Simulation summary

Crystal, Space group, System, Functional, Remark, Axial ⁹¹Zr hyperfine coupling b (A∥ = a + 2b) [MHz]
monoclinic ZrO2, "P2_1/c, #14", "Ga_Zr-Si_Zr pair, charge 0, spin 1/2, about C1 symmetry, nucleus: Zr with 7 O at 2.04 to 2.36 Å, 2.16 Å from the atom with the most spin", DD-PBE0 on HSE06 geometries, "a lower, rearranged state exists; the isotropic part lacks core polarization", -0.47
ordered Hf0.5Zr0.5O2, "Pc, #7", "F_O-F_O pair, polar orthorhombic phase, Hf and Zr in alternate (001) planes, charge -1, spin 1/2, on the O site with 1 Hf and 2 Zr at a mean 2.11 Å and the O site with 1 Hf and 2 Zr at a mean 2.11 Å, about C1 symmetry, nucleus: Zr with 6 O at 2.09 to 2.55 Å and 1 F at 2.14 Å, 3.31 Å from the atom with the most spin", PBEsol on HSE06 geometries, "hardly checked against measurements for such a metal; this charge is never the stable one; the orbital term is left out, and may be large; the isotropic part lacks core polarization", -8.68